Simulation summary

AgInSe₂ (AISe) (R3̄m), free carriers (electrons) | r2SCAN + SOC (remark: The undoped crystal's own electrons and holes change the coefficient by 10 μV/K or more up to 10²⁰ per cm³ at 300 K, up to 10²⁰ at 600 K and up to 10²⁰ at 900 K, and the second set's often at heavier doping and lower temperature too. Those values, of which some even have their sign reversed, hang on the overlap, and on giving electrons and holes the same relaxation time. r2SCAN can close a real gap. HSE06 gives these bands a gap of 0.15 eV) | highest power factor over relaxation time (300 K): 6.4 ×10¹⁰ W/(m K² s) | highest power factor over relaxation time (600 K): 16 ×10¹⁰ W/(m K² s) | highest power factor over relaxation time (900 K): 27 ×10¹⁰ W/(m K² s)
SrAuScSe₃ (P2₁/m), free carriers (electrons) | HSE06 + SOC | highest power factor over relaxation time (300 K): 4.9 ×10¹⁰ W/(m K² s) | highest power factor over relaxation time (600 K): 11 ×10¹⁰ W/(m K² s) | highest power factor over relaxation time (900 K): 17 ×10¹⁰ W/(m K² s)
Ca₄ZnO₅ (I4), free carriers (electrons) | HSE06 + SOC | highest power factor over relaxation time (300 K): 2.6 ×10¹⁰ W/(m K² s) | highest power factor over relaxation time (600 K): 7.3 ×10¹⁰ W/(m K² s) | highest power factor over relaxation time (900 K): 13 ×10¹⁰ W/(m K² s)
pseudocubic Si₃P₄ (P4̄3m), free carriers (electrons) | r2SCAN + SOC (remark: The undoped crystal's own electrons and holes change the coefficient by 10 μV/K or more up to 10¹⁸ per cm³ at 600 K and up to 10¹⁹ at 900 K, and the second set's often at heavier doping and lower temperature too. Those values hang on the gap, and on giving electrons and holes the same relaxation time. r2SCAN usually makes a gap too narrow. HSE06 gives these bands a gap of 1.02 eV) | highest power factor over relaxation time (300 K): 8.8 ×10¹⁰ W/(m K² s) | highest power factor over relaxation time (600 K): 28 ×10¹⁰ W/(m K² s) | highest power factor over relaxation time (900 K): 62 ×10¹⁰ W/(m K² s)
SrZrSe₃ (strontium zirconium selenide) (Pnma), free carriers (electrons) | HSE06 + SOC | highest power factor over relaxation time (300 K): 4.0 ×10¹⁰ W/(m K² s) | highest power factor over relaxation time (600 K): 11 ×10¹⁰ W/(m K² s) | highest power factor over relaxation time (900 K): 18 ×10¹⁰ W/(m K² s)
wurtz-stannite Cu₂HgSiSe₄, hole carriers | HSE06 + SOC | highest power factor over relaxation time (300 K): 7.3 ×10¹⁰ W/(m K² s) | highest power factor over relaxation time (600 K): 23 ×10¹⁰ W/(m K² s) | highest power factor over relaxation time (900 K): 39 ×10¹⁰ W/(m K² s)
SrYAl₃O₇ (Cmm2), hole carriers | HSE06 + SOC (remark: The holes are so heavy that they may hop rather than move in bands, which the calculation assumes) | highest power factor over relaxation time (300 K): 6.9 ×10¹⁰ W/(m K² s) | highest power factor over relaxation time (600 K): 12 ×10¹⁰ W/(m K² s) | highest power factor over relaxation time (900 K): 15 ×10¹⁰ W/(m K² s)
In₄As₃P (Pmm2), free carriers (electrons) | r2SCAN + SOC (remark: The undoped crystal's own electrons and holes change the coefficient by 10 μV/K or more up to 10¹⁸ per cm³ at 900 K, and the second set's often at heavier doping and lower temperature too. Those values hang on the gap, and on giving electrons and holes the same relaxation time. r2SCAN usually makes a gap too narrow. HSE06 gives these bands a gap of 0.59 eV) | highest power factor over relaxation time (with a coefficient of at least 100 microvolt per K, 900 K): 3.4 ×10¹⁰ W/(m K² s)
olivine-type Ca₂SnS₄, free carriers (electrons) | HSE06 + SOC | highest power factor over relaxation time (300 K): 11 ×10¹⁰ W/(m K² s) | highest power factor over relaxation time (600 K): 18 ×10¹⁰ W/(m K² s) | highest power factor over relaxation time (900 K): 22 ×10¹⁰ W/(m K² s)
half-Heusler VRuSb (F4̄3m), free carriers (electrons) | r2SCAN + SOC (remark: The undoped crystal's own electrons and holes change the coefficient by 10 μV/K or more up to 10¹⁹ per cm³ at 600 K and up to 10²⁰ at 900 K, and the second set's often at heavier doping and lower temperature too. Those values hang on the gap, and on giving electrons and holes the same relaxation time. HSE06 gives these bands a gap of 1.05 eV) | highest power factor over relaxation time (300 K): 17 ×10¹⁰ W/(m K² s) | highest power factor over relaxation time (600 K): 63 ×10¹⁰ W/(m K² s) | highest power factor over relaxation time (900 K): 100 ×10¹⁰ W/(m K² s)
CaAu₂F₈ (I422), free carriers (electrons) | HSE06 + SOC | highest power factor over relaxation time (300 K): 16 ×10¹⁰ W/(m K² s) | highest power factor over relaxation time (600 K): 27 ×10¹⁰ W/(m K² s) | highest power factor over relaxation time (900 K): 28 ×10¹⁰ W/(m K² s)
Na₂CdSnS₄ (I4̄), free carriers (electrons) | HSE06 + SOC | highest power factor over relaxation time (300 K): 2.3 ×10¹⁰ W/(m K² s) | highest power factor over relaxation time (600 K): 6.0 ×10¹⁰ W/(m K² s) | highest power factor over relaxation time (900 K): 10 ×10¹⁰ W/(m K² s)
Ge₂SiS₆ (Ibam), free carriers (electrons) | r2SCAN + SOC | highest power factor over relaxation time (300 K): 13 ×10¹⁰ W/(m K² s) | highest power factor over relaxation time (600 K): 25 ×10¹⁰ W/(m K² s) | highest power factor over relaxation time (900 K): 37 ×10¹⁰ W/(m K² s)
AlSe (aluminium monoselenide) (P6₃/mmc), free carriers (electrons) | r2SCAN + SOC | highest power factor over relaxation time (300 K): 14 ×10¹⁰ W/(m K² s) | highest power factor over relaxation time (600 K): 38 ×10¹⁰ W/(m K² s) | highest power factor over relaxation time (900 K): 62 ×10¹⁰ W/(m K² s)
MgAl₂Cl₈ (magnesium chloroaluminate) (C2/c), free carriers (electrons) | r2SCAN + SOC | highest power factor over relaxation time (300 K): 2.8 ×10¹⁰ W/(m K² s) | highest power factor over relaxation time (600 K): 7.8 ×10¹⁰ W/(m K² s) | highest power factor over relaxation time (900 K): 13 ×10¹⁰ W/(m K² s)
K₂AuBi (Cmcm), free carriers (electrons) | r2SCAN + SOC (remark: The undoped crystal's own electrons and holes change the coefficient by 10 μV/K or more up to 10¹⁸ per cm³ at 900 K, and the second set's often at heavier doping and lower temperature too. Those values hang on the gap, and on giving electrons and holes the same relaxation time. r2SCAN usually makes a gap too narrow. HSE06 gives these bands a gap of 1.28 eV) | highest power factor over relaxation time (300 K): 7.4 ×10¹⁰ W/(m K² s) | highest power factor over relaxation time (600 K): 26 ×10¹⁰ W/(m K² s) | highest power factor over relaxation time (900 K): 49 ×10¹⁰ W/(m K² s)
AgCO₂ (disilver oxalate) (P2₁/c), hole carriers | r2SCAN + SOC | highest power factor over relaxation time (300 K): 29 ×10¹⁰ W/(m K² s) | highest power factor over relaxation time (600 K): 39 ×10¹⁰ W/(m K² s) | highest power factor over relaxation time (900 K): 39 ×10¹⁰ W/(m K² s)
ErNiBC (P4/nmm), free carriers (electrons) | r2SCAN + SOC (remark: The undoped crystal's own electrons and holes change the coefficient by 10 μV/K or more up to 10²¹ per cm³ at 300 K, up to 10²¹ at 600 K and up to 10²¹ at 900 K, and the second set's often at heavier doping and lower temperature too. Those values, of which some even have their sign reversed, hang on the overlap, and on giving electrons and holes the same relaxation time. r2SCAN can close a real gap) | highest power factor over relaxation time (300 K): 0.14 ×10¹⁰ W/(m K² s) | highest power factor over relaxation time (600 K): 0.32 ×10¹⁰ W/(m K² s) | highest power factor over relaxation time (900 K): 1.1 ×10¹⁰ W/(m K² s)
cubic pyrochlore yttrium digermanate, hole carriers | HSE06 + SOC | highest power factor over relaxation time (300 K): 36 ×10¹⁰ W/(m K² s) | highest power factor over relaxation time (600 K): 53 ×10¹⁰ W/(m K² s) | highest power factor over relaxation time (900 K): 55 ×10¹⁰ W/(m K² s)
Ba₂MgTeO₆ (Fm3̄m), free carriers (electrons) | HSE06 + SOC | highest power factor over relaxation time (300 K): 2.5 ×10¹⁰ W/(m K² s) | highest power factor over relaxation time (600 K): 6.8 ×10¹⁰ W/(m K² s) | highest power factor over relaxation time (900 K): 12 ×10¹⁰ W/(m K² s)
gamma-tricalcium orthophosphate, free carriers (electrons) | r2SCAN + SOC | highest power factor over relaxation time (300 K): 12 ×10¹⁰ W/(m K² s) | highest power factor over relaxation time (600 K): 33 ×10¹⁰ W/(m K² s) | highest power factor over relaxation time (900 K): 54 ×10¹⁰ W/(m K² s)
sillimanite (Al₂SiO₅), free carriers (electrons) | HSE06 + SOC | highest power factor over relaxation time (300 K): 2.7 ×10¹⁰ W/(m K² s) | highest power factor over relaxation time (600 K): 7.6 ×10¹⁰ W/(m K² s) | highest power factor over relaxation time (900 K): 14 ×10¹⁰ W/(m K² s)
K₂Si₄O₉ (potassium tetrasilicate) (P6₃/m), free carriers (electrons) | r2SCAN + SOC | highest power factor over relaxation time (300 K): 2.9 ×10¹⁰ W/(m K² s) | highest power factor over relaxation time (600 K): 7.7 ×10¹⁰ W/(m K² s) | highest power factor over relaxation time (900 K): 15 ×10¹⁰ W/(m K² s)
MgMo₂O₇ (magnesium dimolybdate) (P2₁), hole carriers | HSE06 + SOC (remark: The holes are so heavy that they may hop rather than move in bands, which the calculation assumes) | highest power factor over relaxation time (300 K): 3.1 ×10¹⁰ W/(m K² s) | highest power factor over relaxation time (600 K): 2.5 ×10¹⁰ W/(m K² s) | highest power factor over relaxation time (900 K): 2.4 ×10¹⁰ W/(m K² s)